First-principles data

Cs₂CaCdBi₂ (P4̄m2) | r²SCAN+rVV10 | B/G: 2.15 | speed of sound (longitudinal): 2.34 km s⁻¹ | vt: 1.26 km s⁻¹ | Debye-averaged speed of sound: 1.40 km s⁻¹ | Debye temperature: 122 K | amorphous limit of the lattice thermal conductivity: 0.23 W/(m K)
cubic CsClO4 (F-43m) | r²SCAN | B/G: 1.90 | speed of sound (longitudinal): 2.71 km s⁻¹ | vt: 1.51 km s⁻¹ | Debye-averaged speed of sound: 1.68 km s⁻¹ | Debye temperature: 183 K | amorphous limit of the lattice thermal conductivity: 0.43 W/(m K)
Mn₃Al₄ (C2/m) | r²SCAN (remark: metallic, and in good metals electrons carry most of the heat) | B/G: 1.12 | speed of sound (longitudinal): 5.95 km s⁻¹ | vt: 3.79 km s⁻¹ | Debye-averaged speed of sound: 4.17 km s⁻¹ | Debye temperature: 510 K | amorphous limit of the lattice thermal conductivity: 1.3 W/(m K)
Sr₃YFe₂O₉ (P3̄m1) | r²SCAN+U (remark: metallic, and in good metals electrons carry most of the heat) | B/G: 1.89 | speed of sound (longitudinal): 6.52 km s⁻¹ | vt: 3.63 km s⁻¹ | Debye-averaged speed of sound: 4.04 km s⁻¹ | Debye temperature: 517 K | amorphous limit of the lattice thermal conductivity: 1.4 W/(m K)
SrCa2AsN (P4/mmm) | r²SCAN | B/G: 1.20 | speed of sound (longitudinal): 5.89 km s⁻¹ | vt: 3.70 km s⁻¹ | Debye-averaged speed of sound: 4.08 km s⁻¹ | Debye temperature: 427 K | amorphous limit of the lattice thermal conductivity: 0.92 W/(m K)
Al₂P₂Se₆ (R3) | r²SCAN+rVV10 | B/G: 3.24 | speed of sound (longitudinal): 3.26 km s⁻¹ | vt: 1.52 km s⁻¹ | Debye-averaged speed of sound: 1.71 km s⁻¹ | Debye temperature: 180 K | amorphous limit of the lattice thermal conductivity: 0.44 W/(m K)
Pt5InBi (P4/mmm) | r²SCAN (remark: metallic, and in good metals electrons carry most of the heat) | B/G: 3.64 | speed of sound (longitudinal): 3.70 km s⁻¹ | vt: 1.66 km s⁻¹ | Debye-averaged speed of sound: 1.87 km s⁻¹ | Debye temperature: 212 K | amorphous limit of the lattice thermal conductivity: 0.57 W/(m K)
Ta₂AuAl₃ (P6₃/mmc) | r²SCAN (remark: metallic, and in good metals electrons carry most of the heat) | B/G: 1.60 | speed of sound (longitudinal): 5.40 km s⁻¹ | vt: 3.15 km s⁻¹ | Debye-averaged speed of sound: 3.50 km s⁻¹ | Debye temperature: 415 K | amorphous limit of the lattice thermal conductivity: 1.0 W/(m K)
TaFe2 (Fd-3m) | r²SCAN (remark: metallic, and in good metals electrons carry most of the heat) | B/G: 1.98 | speed of sound (longitudinal): 5.27 km s⁻¹ | vt: 2.90 km s⁻¹ | Debye-averaged speed of sound: 3.23 km s⁻¹ | Debye temperature: 405 K | amorphous limit of the lattice thermal conductivity: 1.1 W/(m K)
Y₄SbAs₂Te (P2/m) | r²SCAN+rVV10 (remark: metallic, and in good metals electrons carry most of the heat) | B/G: 1.52 | speed of sound (longitudinal): 4.92 km s⁻¹ | vt: 2.91 km s⁻¹ | Debye-averaged speed of sound: 3.22 km s⁻¹ | Debye temperature: 321 K | amorphous limit of the lattice thermal conductivity: 0.67 W/(m K)
SrLaGaO₄ (I4mm) | r²SCAN | B/G: 1.96 | speed of sound (longitudinal): 6.37 km s⁻¹ | vt: 3.51 km s⁻¹ | Debye-averaged speed of sound: 3.91 km s⁻¹ | Debye temperature: 491 K | amorphous limit of the lattice thermal conductivity: 1.3 W/(m K)
WPd5Au4 (P4/mmm) | r²SCAN (remark: metallic, and in good metals electrons carry most of the heat) | B/G: 3.39 | speed of sound (longitudinal): 4.05 km s⁻¹ | vt: 1.86 km s⁻¹ | Debye-averaged speed of sound: 2.10 km s⁻¹ | Debye temperature: 248 K | amorphous limit of the lattice thermal conductivity: 0.68 W/(m K)
Nb₄AuGeC₂ (P6̄m2) | r²SCAN (remark: metallic, and in good metals electrons carry most of the heat) | B/G: 2.75 | speed of sound (longitudinal): 5.60 km s⁻¹ | vt: 2.77 km s⁻¹ | Debye-averaged speed of sound: 3.11 km s⁻¹ | Debye temperature: 378 K | amorphous limit of the lattice thermal conductivity: 1.0 W/(m K)
Fe4CoAl2 (R-3m) | r²SCAN (remark: metallic, and in good metals electrons carry most of the heat) | B/G: 1.96 | speed of sound (longitudinal): 6.28 km s⁻¹ | vt: 3.46 km s⁻¹ | Debye-averaged speed of sound: 3.86 km s⁻¹ | Debye temperature: 502 K | amorphous limit of the lattice thermal conductivity: 1.4 W/(m K)
Sr2MnTe3 (Pnma) | r²SCAN+rVV10 | B/G: 1.86 | speed of sound (longitudinal): 3.47 km s⁻¹ | vt: 1.94 km s⁻¹ | Debye-averaged speed of sound: 2.16 km s⁻¹ | Debye temperature: 201 K | amorphous limit of the lattice thermal conductivity: 0.40 W/(m K)
SrIrCu₂ (R3̄m) | r²SCAN (remark: metallic, and in good metals electrons carry most of the heat) | B/G: 2.66 | speed of sound (longitudinal): 3.85 km s⁻¹ | vt: 1.93 km s⁻¹ | Debye-averaged speed of sound: 2.16 km s⁻¹ | Debye temperature: 237 K | amorphous limit of the lattice thermal conductivity: 0.58 W/(m K)